With ωB97M-V//PBE0-D3(BJ), we obtain for the gas-phase reaction CFCOH → CFCO + H a reaction enthalpy at 298 K of 272.8 kJ/mol.
With ωB97M-V//ωB97X-D3(BJ), we obtain for the gas-phase dissociation ZnH(hmds)⁺ → ZnH⁺ + hmds (hmds: bis(trimethylsilyl)amido) (remark: not checked against measurements) a dissociation energy at 0 K of 3.79 eV.
Calculations on the 28 In atoms in non-crystalline In–Ga–Zn oxide with [In]:[Ga]:[Zn] = 2:2:1 (quenched, defect-free, sample ID 6) with r2SCAN (remark: not checked against measurements; a learned potential made the glass) yield a standard deviation over atoms of the initial-state In 1s shift of 0.27 eV, a lowest initial-state In 1s binding-energy shift (relative to their mean) of -0.48 eV and a highest initial-state In 1s binding-energy shift (relative to their mean) of 0.53 eV.
Calculations on SrRh2P2 (I4/mmm) (r²SCAN geometry) with HSE06 + Boltzmann transport with a constant relaxation time (remark: the same calculation in r2SCAN missed its lab check on Hall coefficients for a constant mean free path; the mean Hall coefficient's sign depends on the scattering that is assumed) yield an ordinary weak-field Hall coefficient at 295 K (negative if electron-like) (field along a) of 1.05 ×10⁻¹⁰ m³/C, an ordinary weak-field Hall coefficient at 295 K (negative if electron-like) (field along c) of -0.600 ×10⁻¹⁰ m³/C and an ordinary weak-field Hall coefficient at 295 K (negative if electron-like) (averaged over directions) of 0.497 ×10⁻¹⁰ m³/C.
With RPBE on rescaled r2SCAN geometries, we obtain for a freestanding NW (wire axis ∥ [100], D = 1.56 nm) of Au (Fm-3m) (45 atoms per period) (remark: this method missed its lab check on elements' work functions) a work function of 4.85 eV.
With LAK ΔSCF on r2SCAN geometries, we obtain for an In atom (neighbours O at 2.05, 2.11, 2.16, 2.17 and 2.18 Å; nearest metal Zn at 3.06 Å; 2.52 Å from the defect) at interstitial H (charge +1; as a hydroxyl; nearest metals In at 2.5 Å, Ga at 2.7 Å, In at 2.7 Å, In at 2.8 Å and In at 3.1 Å) in non-crystalline In–Ga–Zn oxide with [In]:[Ga]:[Zn] = 2:1:1 (remark: not checked against measurements; a learned potential made the glass; without the cell's charged background, about 0.2 eV higher per unit of positive charge) a core-level In 3d binding-energy shift (relative to its element's mean in the defect-free film) of 0.56 eV.
With harmonic transition-state theory on r2SCAN+rVV10//rev-vdW-DF2, we obtain for the reaction Rh(hfac)(CO)2* + O* → Rh(CO)2* + CF3C(O)2CHC(CF3)O* on Rh(211) (hfac: hexafluoroacetylacetonate) (remark: the same calculation in rev-vdW-DF2 missed its lab check on barriers; the path may rise further; the barrier may be too low, as DFT didn't follow the whole path; a much lower path may exist; only an estimate, as no saddle converged; the slab's lower magnetic state isn't used) a log10 of the forward rate constant in s⁻¹ (200 °C, per site at unit coverages) of -1.5, a log10 of the forward rate constant in s⁻¹ (300 °C, per site at unit coverages) of 0.8, a log10 of the forward rate constant in s⁻¹ (400 °C, per site at unit coverages) of 2.5 and a log10 of the backward rate constant in s⁻¹ (300 °C, per site at unit coverages) of 3.7.
With r2SCAN ΔSCF on HSE06 geometries, we obtain for an O atom (bonded to 1 Ge at 1.73 Å and 1 Hf at 2.14 Å with an angle of 135°; 1.2 Å into the amorphous HfO2 from the interface) in a stack of HfO2/Ge(001) interface (remark: atoms' shifts narrowly missed their lab check; one small model of the interface) a core-level O 1s binding-energy shift (relative to the mean line inside the amorphous HfO2) of -0.07 eV.
Calculations on the band of the C-H stretch of CH bonded to two C and Hf (5 modes per cell) at the reacting site after the step O-H* + HfCp(NMe2)3 → O-Hf(C5H5)(NMe2)2* + HNMe2 on hydroxylated α-cristobalite SiO2(101) (single silanols, 4.9 OH/nm²) (supercell cross-section 1.6 nm²) with PBEsol (remark: such values missed their lab check in r2SCAN+rVV10; the product may have lower forms) yield a harmonic wavenumber (intensity-weighted mean) of 3146 cm-1.
Calculations on S at the Mo(110)/Ru(0001) coincidence interface (area per solute 1.05 nm², surface cell ratio 15:16, relative rotation 24.7°, residual Ru strain 3% / 0.9%) with r2SCAN (remark: not checked against measurements; an idealized interface, with no sites tried inside the Ru) yield a free-surface segregation energy from a substitutional site in bulk Mo (negative if bound) (solute on the Mo fracture surface) of -4.64 eV.
With HSE06 on r2SCAN geometries, we obtain for an O atom (bonded to 1 In, 1 Ga and 2 Zn; 2.98 Å from the defect) at an O vacancy holding two H (charge 0; as two H on metals; the missing O was bonded to 1 Ga and 2 Zn; nearest metals Ga at 1.8 Å, Zn at 2.0 Å, Zn at 2.8 Å, In at 2.9 Å and Ga at 3.7 Å) in a-InGaZnO4 at a low density of 4.75 g/cm³ (remark: such values missed their lab check; a learned potential made the glass) a quadrupole coupling C_Q of ¹⁷O of 1.42 MHz.
Calculations on the gas-phase formation of Ti(SiH3)Cl3 and SiH3CH3 from Ti(CH3)Cl3 and Si2H6 by silylation with CCSD(T)//ωB97X-D3(BJ) (remark: not checked against measurements; a lower saddle may exist; its basis overbinds saddles with such heavy atoms, so the barrier is probably too low) yield an activation enthalpy at 298 K (from separated reactants, singlet path) of 147.4 kJ/mol.
Calculations on an additional strontium atom in the amorphous SiO2 matrix (charge state 0, averaged over the lowest-energy site in each cell) with r2SCAN+rVV10 on r2SCAN geometries (remark: not checked against measurements; a learned potential made the glass) yield a solution energy (against bulk Sr) of -0.89 eV and a solution energy (against a free Sr atom) of -2.87 eV.
Calculations on the complex formed by a Mg substitutional on Hf and an O monovacancy in monoclinic HfO2 (charge -1, spin 1/2, on the O site with 3 Hf at a mean 2.08 Å, about C1 symmetry, nucleus: O with 2 Hf at 1.98 to 2.07 Å and 1 Mg at 2.03 Å, 3.94 Å from the atom with the most spin) with HSE06 yield an isotropic ¹⁷O hyperfine coupling a of -8.67 MHz, an axial ¹⁷O hyperfine coupling b (A∥ = a + 2b) of -1.10 MHz, a quadrupole coupling eQVzz/h of ¹⁷O of 0.59 MHz, a field-gradient asymmetry η of 0.85, a net spin on the atom (in its Voronoi cell) of 0.020 electrons and a net s spin on the atom (in its PAW sphere) of 0.001 electrons.
Calculations on a surface Ru atom (bonded to H, 6 Al and 4 Ru, and to C and N of the adsorbate; 0.2 Å above the adsorbate-free surface's top heavy atom) beside reacted Ta(NMe2)5 (split into C8H24N4Ta (on Al and Ru), C2H5N (on Al and Ru) and H (on Ru)) on clean RuAl(110) surface (adsorbate coverage of 1.00 per nm²) with r2SCAN ΔSCF on r2SCAN+rVV10 geometries (remark: its lab check passed, but had no case like this; its calibration, in a metal, may not carry over; other products may be lower) yield a core-level Ru 3d5/2 binding energy (from the Fermi level, calibrated to one measured line) of 279.62 eV.
With harmonic transition-state theory on RPBE//rev-vdW-DF2, we obtain for the reaction Co(CH3CH(CH2)NC(CH3)NCH(CH3)CH3)(iPr-amd)* → Co(iPr-amd)* + CH3CH(CH2)NC(CH3)NCH(CH3)CH3* on Co(0001) (iPr-amd: N,N'-diisopropylacetamidinate) (remark: the barrier may be far too high, as the path may not begin at the reactant's lowest pose; no saddle was found on the path) a log10 of the forward rate constant in s⁻¹ (200 °C) of 2.1, a log10 of the forward rate constant in s⁻¹ (300 °C) of 4.2, a log10 of the forward rate constant in s⁻¹ (400 °C) of 5.7 and a log10 of the backward rate constant in s⁻¹ (300 °C, per site at unit coverages) of -2.5.
Calculations on hydrogen interstitial defect in amorphous In-Ga-Zn oxide of metal composition In:Ga:Zn = 1:1:2 (structure 1, 162 atoms per cell) with r2SCAN (remark: a learned potential made the glass; not checked against measurements; the RPA puts such levels lower in energy) yield a transition level below conduction band (+1/-1, between each charge's most stable site, counting only the hydride at -1) of -0.94 eV and a transition level below conduction band (+1/-1, between each charge's most stable site) of -0.62 eV.
Calculations on monoclinic (P21/c) HfO2 with Er on 6.25% of the cation sites and compensating vacancies on 1.56% of the O sites (clamped to the polar phase's (001) plane at +2% biaxial strain, in its own lowest orientation, one quasi-random Hf30Er2O63 cell) with PBEsol (remark: not checked against measurements) yield a shortest edge of the pseudocubic cell of 5.132 Å, a middle edge of the pseudocubic cell of 5.143 Å and a longest edge of the pseudocubic cell of 5.345 Å.
With HSE06-D3(BJ) on r2SCAN+rVV10 geometries, we obtain for a 4-layer stack of BN in Ab Bc Ab Ba stacking (site letters run upward through the stack, cations lowercase and anions uppercase) (remark: not checked against measurements) an electrostatic potential step (vacuum above minus below) of -4.3 mV and an out-of-plane 2D polarization (positive upward) of -0.038 pC/m.
With harmonic transition-state theory on RPBE//rev-vdW-DF2, we obtain for the dissociation of adsorbed SiF3N(CH3)2 into adsorbed N(CH3)2 and SiF3 on the Si-terminated NiSi2(111) surface a log10 of the backward rate constant in s⁻¹ (300 °C, per site at unit coverages) of -3.0 and a log10 of the reaction probability per collision from the gas (300 °C) of -19.1.
With scalar-relativistic MP2, we obtain for the Be + Ir system (two neutral atoms in free space) (lowest state found, E(AB) − E(A) − E(B)) (remark: not checked against measurements; lacks spin-orbit coupling, which matters here) an interaction energy (0.7 Å apart) of 158.5 eV, an interaction energy (0.8 Å apart) of 93.76 eV, an interaction energy (0.9 Å apart) of 55.80 eV, an interaction energy (1 Å apart) of 33.27 eV, an interaction energy (1.1 Å apart) of 19.83 eV and an interaction energy (1.2 Å apart) of 11.79 eV.
Calculations on the reaction Zr* + 4 F* + 3 NH3(g) → Zr vacancy + ZrF(NH2)3(g) + 3 HF(g) at a top Zr atom (originally bonded to 6 F) on β-ZrF4(100) (1.54 nm² cell) with r2SCAN+rVV10 (remark: this method missed its lab check on which materials etch) yield an overall reaction energy per atom removed of 7.33 eV.
With ωB97M(2)//PBE0-D3(BJ), we obtain for the gas-phase reaction MgCp(hmds) → MgCp + hmds (hmds: bis(trimethylsilyl)amido) (remark: not checked against measurements) a bond dissociation enthalpy at 298 K of 394.3 kJ/mol.
Calculations on a Hf atom (bonded to 5 O at 1.93 to 2.11 Å; 4.5 Å from the defect's centre; 1.5 Å into the amorphous HfO2 from the interface) at an O vacancy with added H (charge +1; 0.4 Å into the amorphous HfO2 from the interface) in a stack of amorphous In3GaZn2O8 with an amorphous HfO2 overlayer with HSE06 ΔSCF (remark: atoms' shifts narrowly missed their lab check; one small model of the interface; atoms move off their sites; the passivant doesn't stay bonded at the defect; the frozen core made Hf's shifts 21% too large in test molecules) yield a core-level Hf 4f binding-energy shift (relative to the mean line inside the amorphous HfO2 without the defect) of 0.01 eV.